With MS-PBEl, we obtain for Pd5CdAs (P4/mmm) an average volume per atom of 16.0 Å^3/atom.
Calculations on monoclinic Y2CrN (C2/m, No. 12) with PET-OMat-S (machine-learned potential) yield an average volume per atom of 20.1 Å^3/atom.